B2GP-PLYP-D3(BJ)//ωB97X-D3(BJ) predicts that the reaction RuO$_2$Br$_2$(g) → RuOBr$_2$(g) + O(g) (remark: not checked against measurements; a ground state's spin is unsure) has a bond dissociation energy (BDE) at 0 K of 4.30 eV.

CCSD(T)//ωB97X-D3(BJ) predicts that the gas-phase ion-pair formation e⁻ + SiF2(NMe2) → SiF2⁻ + NMe2⁺ + e⁻ (remark: not checked against measurements; a ground state's spin is unsure; the ion is taken intact, though it has a lower isomer) has a thermodynamic energy threshold E$_{thr}$ at 0 K of 10.75 eV.

r2SCAN+rVV10 gives an Fe atom at an interstitial site inside a suspended 2H-WSe$_2$ monolayer (remark: the same atoms are lower as another defect; not checked against measurements) a formation energy of the neutral defect relative to bulk bcc Fe of 3.80 eV.

rev-vdW-DF2 predicts that the reaction RhCl(PF3)2* + H* → Rh(PF3)2* + HCl* on Si-terminated MnP-type RhSi(011) (axes b < a < c) has a d(Rh–Cl) at the transition state for the bond being cleaved of 2.92 angstrom, a Cl–H distance in the transition state, forming bond of 1.45 angstrom, a ν$_{imag}$ of the transition state (magnitude, slab frozen) of 144 cm⁻¹, a net QTAIM charge on the adsorbate in the transition state of -0.48 e and a ΔE$_{ZPE}$‡ for the forward reaction of -0.09 eV.